Computed values

* BaCaSiBi (Pmmm): hybrid DFT (HSE06) formation energy -0.38 eV/atom
* CaAl2O4 (Cmcm): MACE-MPA-0 (machine-learned potential) formation energy -3.09 eV/atom; vs experiment: CaAl2O4 (P21/c): formation enthalpy = -2327 kJ/mol (298 K)
* Ga4As2BiP (I-4), +1.6% biaxial strain in the (110) plane: AM05 volume 25.1 Å³/atom
* La4C4SO3 (Cm): DFT (PBEsol) formation energy -1.60 eV/atom
* ScBiSbInO₆ (R3), pressurized to 8 GPa: DFT (PBEsol) volume 12.9 Å³/atom
* AgGeNO (Pmc21): DFT (r2SCAN) density 5.875 g/cm³, mean distance to the nearest neighbour 1.867 Å, lattice constant a 3.065 Å, lattice constant b 7.133 Å, lattice constant c 5.442 Å, mean distance from Ag to its 2 nearest neighbours 2.129 Å
* MnNiAl2 (Cmmm): MACE-MPA-0 (machine-learned potential) highest zone-centre vibration of the computed cell 323.6 cm⁻¹
* AlAsSiS (P3m1), constrained to the AlPSiS lattice: r²SCAN0 calculated band gap 2.39 eV